Simulation summary

Zr4CuGa (I422, tetragonal) / SG4 / DOS within ~0.4 eV of EF: 1.061 states/eV per atom